WC run on VNbAs2Cl2 (P2/m), +3% biaxial strain in the (010) plane finished: total magnetic moment per atom = 0.00 μ_B/atom
PET-OMat-S (machine-learned potential) run on ZnHgS2 (P3m1) (remark: without LO-TO splitting) finished: highest Γ-point phonon frequency = 308 cm-1
PW91 run on MgZnIn4O8 (F-43m) finished: K0 = 135 GPa
HSE06@PBE run on Ge3Si3N8 (Imm2) finished: calculated smallest direct gap = 3.519 eV
rVV10 run on GaB3N2P2 (Pmm2), 4 GPa finished: unit-cell edge length a = 3.065 Å, b-axis lattice constant = 6.234 Å, lattice constant c = 5.347 Å, crystal density = 3.122 g/cm³, avg. NN distance rNN = 1.610 Å, min. P–1NN distance = 1.795 Å
PET-MAD-S 1.6 (machine-learned potential) run on AgCuAl2 (P-6m2), -1% (0001) biaxial strain finished: volume per atom = 14.8 Å³ per atom
HSE06@PBE run on GeSi5C6 (P3m1) finished: calculated band gap Eg = 2.68 eV
DFT-PBEsol run on Ti4CN3 (Cmmm), ε_biax = +2% in the (001) plane, all other strains zero finished: density of states N(E) averaged over approximately EF ± 0.2 eV = 0.368 states/eV per atom, E_strain = 15.63 meV per atom, half-trace of the in-plane stress tensor (compression negative) = 12.90 GPa
PET-MAD-S 1.6 (machine-learned potential) run on L10 NiZn (P4/mmm), +1% (001) biaxial strain (remark: without LO-TO splitting) finished: highest Γ-point phonon frequency = 264 cm-1
DFT (LDA) run on Ge2Sc2Se5 (P-3m1) finished: calculated band gap Eg = 0.72 eV
DFT-PBEsol run on Zr3SiO8 (P2/m) finished: volume per atom = 11.5 Å³ per atom
DFT-PBEsol run on RuPdZnPb (P4mm), -1.6% (001) biaxial strain finished: density of states N(E) averaged over approximately EF ± 0.2 eV = 0.501 states/eV per atom, average band velocity magnitude at EF = 4.396 10⁵ m/s, E_strain = 5.335 meV per atom, half-trace of the in-plane stress tensor (compression negative) = -2.994 GPa
SevenNet-0 (machine-learned potential) run on Sr2HfTiO6 (I4/m) (remark: without LO-TO splitting) finished: highest Γ-point phonon frequency = 793 cm-1
rev-vdW-DF2 run on MnI2 (C2/m) finished: unit-cell edge length a = 7.113 Å, b-axis lattice constant = 4.085 Å, lattice constant c = 6.744 Å, crystal density = 5.233 g/cm³, avg. NN distance rNN = 2.876 Å, lattice angle β of the conventional cell = 90.20 degrees [observed: MnI2 (CdI2 type, P-3m1): density 5.01 g/cm³ (from X-ray lattice parameters, X-ray diffraction)]
rSCAN run on cubic barium titanate, ε_biax = +2.4% in the (111) plane, all other strains zero finished: E_strain = 19.25 meV per atom, half-trace of the in-plane stress tensor (compression negative) = 9.733 GPa
DFT-r2SCAN run on WMoO6 (P21) finished: ΔHf = -2.20 eV atom⁻¹